Computed values

r2SCAN+U gives monoclinic CrCsO7V2 [No. 13] a mean on site force constant (Cs) of 46 N/m, a mean on site force constant (Cr) of 347 N/m, a mean on site force constant (V) of 613 N/m and a mean on site force constant (O) of 251 N/m. r²SCAN predicts that tetragonal As2LaPd2 [No. 139] has a mean on site force constant (La) of 78 N/m, a mean on site force constant (Pd) of 61 N/m and a mean on site force constant (As) of 120 N/m. r2SCAN+U gives triclinic CaCo3O12V4 [No. 1] a mean on site force constant (Ca) of 91 N/m, a mean on site force constant (Co) of 163 N/m, a mean on site force constant (V) of 332 N/m and a mean on site force constant (O) of 197 N/m. r²SCAN gives tetragonal C2NTi6 [No. 136] a mean on site force constant (Ti) of 222 N/m, a mean on site force constant (C) of 244 N/m and a mean on site force constant (N) of 241 N/m. r2SCAN+U gives CuNiO2 [C2/m] a mean on site force constant (Cu) of 217 N/m, a mean on site force constant (Ni) of 202 N/m and a mean on site force constant (O) of 182 N/m. r2SCAN+U gives tetragonal CrGeO6W [No. 102] a mean on site force constant (Cr) of 365 N/m, a mean on site force constant (Ge) of 380 N/m, a mean on site force constant (W) of 555 N/m and a mean on site force constant (O) of 271 N/m. r2SCAN+rVV10 gives CdAs2 [I4122] a mean on site force constant (Cd) of 73 N/m and a mean on site force constant (As) of 149 N/m. r2SCAN+rVV10 predicts that monoclinic I3NbO [No. 5] has a mean on site force constant (Nb) of 307 N/m, a mean on site force constant (O) of 204 N/m and a mean on site force constant (I) of 74 N/m. r2SCAN+rVV10 gives orthorhombic Ba3ClGaS4 [No. 62] a mean on site force constant (Ba) of 66 N/m, a mean on site force constant (Ga) of 213 N/m, a mean on site force constant (S) of 106 N/m and a mean on site force constant (Cl) of 37 N/m. r2SCAN+rVV10 gives InAsS3 [Pnma] a mean on site force constant (In) of 139 N/m, a mean on site force constant (As) of 127 N/m and a mean on site force constant (S) of 114 N/m. r2SCAN+U gives triclinic Co3La4NiO12 [No. 2] a mean on site force constant (La) of 170 N/m, a mean on site force constant (Ni) of 239 N/m, a mean on site force constant (Co) of 370 N/m and a mean on site force constant (O) of 162 N/m. r2SCAN+rVV10 gives tetragonal BrLuO [No. 129] a mean on site force constant (Lu) of 231 N/m, a mean on site force constant (O) of 230 N/m and a mean on site force constant (Br) of 53 N/m.